crystal	symmetry	case	method	remark	result
ZnCu3S4	P-43m	-	PBEsol+DMFT	-	computed bandgap energy 0.00 eV
Hf7C3	R-3m	neutral Hf vacancy (site 2 of 4), 30-atom cell, Hf-rich	MACE-MPA-0 (machine-learned potential)	-	ΔEf 6.70 eV
TiRu3Al2	P4/mmm	neutral Al-on-Ru antisite defect (Al_Ru) (next to 8 Al), 24-atom cell, from the pure elements	AM05	doubtful: it includes the strain energy of another functional's geometry	ΔEf 0.04 eV
Hf2ZrSe4Te2	Cm	nanosheet, 2 layers	HSE06+D3	-	average distance from each atom to its closest neighbor 2.705 Å; thickness excluding van der Waals radii 9.951 Å; average spacing between neighboring layers 6.577 Å